Computed values

Cu2CdSiTeSe3 (space group Cm), species: Se, start: crystal
functional: r2SCAN+rVV10
remark: the crystal is unstable
mean energy to give off all its Se as a solid: 0.60 eV per Se atom